Computed values

At the r2SCAN+rVV10 level, YAl2GaN4 [Pmm2] shows a directional harmonic mean hole mass ⟨1/m$_h$*⟩⁻¹ of 1.552 m0.